DFT-PBEsol gives Nb<sub>3</sub>CN<sub>2</sub> [P-62m, #189] an incompressibility of 321 GPa.
DFT-r2SCAN gives a (10-10)-oriented surface of Ti<sub>3</sub>Cu<sub>4</sub>Ge<sub>2</sub> [P-62m, #189] (5.3 Å film) a nearest-neighbor distance averaged over all atoms of 2.431 Å, a separation of the film's two opposite outermost atomic planes of 3.900 Å and a min. internuclear distance of 2.394 Å.
WC predicts that a (110)-oriented surface of iron monosilicide (FeSi) [Pm-3m, #221] (9.7 Å film) (remark: doubtful: it includes the strain energy of another functional's geometry) has a surface energy of 2.01 J/m2.
HSE06+D3(BJ) predicts that a two-dimensional crystal of SbAt<sub>3</sub> [R-3, #148] (2 layers) has an ionization potential of 6.14 eV.
optB88-vdW gives the (10-10) surface of GaAl2P3 [P31m] (5.8 Å film) an E<sub>vac</sub> − E<sub>CBM</sub> of 4.73 eV.
rev-vdW-DF2 predicts that ordered Sn$_{0.5}$Ge$_{0.5}$Se$_{0.25}$S$_{0.25}$Te$_{0.5}$ [Pm] has an atomic volume of 27.0 Å3/atom.
DFT-r2SCAN gives the (001) surface of Ca2MnN3 [P-1] (17.3 Å film) (remark: doubtful) a surface energy of 1.10 J/m2.
DFT-r2SCAN predicts that Ta<sub>3</sub>Ge<sub>2</sub> [P4/mbm, #127] has a density of states N(E) averaged over approximately E<sub>F</sub> ± 0.4 eV of 0.466 states/eV per atom.
DFT-r2SCAN gives a neutral P-on-Se antisite (site 2 of 2) in Y6GeP2Se3 [P-1] (36-atom cell) a density of states N(E) averaged over approximately E<sub>F</sub> ± 0.4 eV of 0.253 states/eV per atom.
PET-MAD-S 1.6+D3(BJ) (machine-learned potential) predicts that Al<sub>2</sub>BP<sub>2</sub>As [I-4m2, #119] has a heat of formation of -0.33 eV atom⁻¹.
MACE-MPA-0 (machine-learned potential) predicts that a neutral titanium vacancy (site 3 of 4) in Ti<sub>7</sub>CN<sub>6</sub> [C2/m, #12] (42-atom cell, from the pure elements) has an E<sub>form</sub> of 3.58 eV.
HSE06+D3 predicts that HfTi<sub>2</sub>S<sub>3</sub>Se<sub>3</sub> [Cm, #8] has an atomic volume of 21.9 Å3/atom.
DFT-PBEsol predicts that Ag<sub>8</sub>Cu [P-31m, #162] has a C33 of 196.3 GPa, a C44 of 29.59 GPa, a Hill-averaged Poisson ratio of 0.377, a polycrystalline longitudinal elastic wave velocity v<sub>l</sub> of 3.959 km s⁻¹, a transverse sound velocity v<sub>t</sub> of the polycrystalline aggregate of 1.759 km s⁻¹ and a Debye temperature from elastic wave velocities of 233.9 K.
rev-vdW-DF2 predicts that MnPtSeS3 [Pm] (remark: not the ground state; doubtful: it relaxed to a cell whose proportions differ from the given one's by over 8%) has a Hill shear modulus of 29.31 GPa, a Hill-averaged Young's modulus of 72.92 GPa, a maximum zone-centre vibrational frequency of the computational cell of 322.2 cm-1, a maximum atom-resolved spin moment of 2.767 μB, an E<sub>mix</sub> (ref. MnPtSe<sub>4</sub> and MnPtS<sub>4</sub>, both P2/m) of 1.995 meV/atom and a Hill-averaged Poisson ratio of 0.244.
DFT-HSE06 predicts that Ge substituting for Ga (site 1 of 2) in MgScGa6 [P4/mmm] (1 in 24) (remark: doubtful: it includes the strain energy of another functional's geometry) has an energy of substitution of 0.20 eV.
HISS gives a (110)-oriented surface of V<sub>5</sub>Mo<sub>3</sub> [P4/mmm, #123] (4.3 Å film) (remark: doubtful: it includes the strain energy of another functional's geometry) a surface energy of 3.04 J/m2.
r²SCAN+SOC gives a neutral platinum-on-lanthanum antisite (14-fold site) in La<sub>3</sub>Pt<sub>2</sub> [R-3, #148] (30-atom cell) a density of states N(E) averaged over approximately E<sub>F</sub> ± 0.4 eV of 0.819 states/eV per atom.
DFT (LDA) gives HfHgGa<sub>2</sub> [C2/m, #12] a density of states N(E) averaged over approximately E<sub>F</sub> ± 0.4 eV of 0.349 states/eV per atom.
SevenNet-0 (machine-learned potential) gives a neutral molybdenum vacancy (site 1 of 2) in NbW<sub>3</sub>Mo<sub>2</sub>C<sub>3</sub> [P3m1, #156] (36-atom cell, from the pure elements) an E<sub>form</sub> of 2.22 eV.
AM05 predicts that a neutral germanium-on-aluminum antisite in Y<sub>3</sub>NiAl<sub>3</sub>Ge<sub>2</sub> [P31m, #157] (27-atom cell, from the pure elements) (remark: doubtful: it includes the strain energy of another functional's geometry) has an E<sub>form</sub> of 0.18 eV.
DFT-r2SCAN gives a (110)-oriented surface of Ti<sub>8</sub>Ir<sub>2</sub>Ga [C2/m, #12] (8.2 Å film) a surface energy of 2.08 J/m2.
AM05 predicts that an aluminum substitutional on indium in φ-AgIn<sub>2</sub> [I4/mcm, #140] (6.25% Al) (remark: doubtful: the k-mesh, or the interpolation on it, may be too coarse) has a density of states N(E) averaged over approximately E<sub>F</sub> ± 0.4 eV of 0.361 states/eV per atom.
SG4 gives a neutral tantalum vacancy in TaTi<sub>2</sub>Si<sub>3</sub> [P2/m, #10] (36-atom cell) a density of states N(E) averaged over approximately E<sub>F</sub> ± 0.4 eV of 0.620 states/eV per atom.
DFT-PBEsol gives Zr<sub>4</sub>AlAs [P4/mcc, #124] a C33 of 198.9 GPa, a C44 of 101.7 GPa, a Hill-averaged Poisson ratio of 0.249, a polycrystalline longitudinal elastic wave velocity v<sub>l</sub> of 5.748 km s⁻¹, a transverse sound velocity v<sub>t</sub> of the polycrystalline aggregate of 3.321 km s⁻¹ and a Debye temperature from elastic wave velocities of 406.4 K.
DFT-r2SCAN gives a (100)-oriented surface of TiTaSi [P4/nmm, #129] (10.7 Å film) a surface energy of 2.50 J/m2.
DFT-PBEsol predicts that BaSc<sub>4</sub>Ga<sub>5</sub> [P4/mmm, #123] has a density of states N(E) averaged over approximately E<sub>F</sub> ± 0.4 eV of 0.603 states/eV per atom.
DFT-r2SCAN gives a neutral Zn vacancy (site 1 of 2) in a sheet of Zn2In2S5 (36-atom cell, from the pure elements) (remark: doubtful: the cell, or its vacuum, may be too small for this result) an E<sub>form</sub> of 2.62 eV.
rVV10 gives InGaSe2 [Pmm2] an atomic volume of 28.3 Å3/atom.
DFT (LDA) predicts that Fe substituting for Mg in MgC2 [P42/mnm] (1 in 16) has a M<sub>tot</sub> per cell of 2 μB and a maximum atom-resolved spin moment of 1.984 μB.
r²SCAN+rVV10 predicts that CaGa<sub>4</sub>O<sub>7</sub> [C2/c, #15] has a heat of formation of -2.34 eV atom⁻¹.
PET-OMat-S (machine-learned potential) predicts that a (001)-oriented surface of ScAu<sub>4</sub> [I4/m, #87] (8.1 Å film) has a surface energy of 1.20 J/m2.
SCAN+rVV10 predicts that Bi substituting for Ge in Na2BeGeSe4 [I-4] (1 in 4) has a M<sub>tot</sub> per cell of 1 μB and a maximum atom-resolved spin moment of 0.144 μB.